formula  case  method  remark  (+1/-1) charge transition level above the a-ZrO2 VBM [eV]
missing O atom with H added, near the boundary of amorphous ZrO2 on amorphous Al2O3  at a depth of 5.2 Å in amorphous Al2O3 from interface 1  hybrid DFT (HSE06)  one site in one model; includes a wider rearrangement of the stack; its depth differs with its charge; this method missed its lab check  4.37